RbZnMoF6 in Imma by r²SCAN+U shifted to the HSE06 gap => E$_{onset}$ (direct absorption, α = 1/μm) 5.03 eV, calculated energy difference ΔE (absorption onset minus band gap) 1.27 eV, E$_{onset}$ (direct absorption, α = 10/μm) 7.40 eV, α$_{dir}$(589 nm) 0.00 per μm, ideal PCE at 0.5 μm absorber thickness (direct transitions only) 0.0 %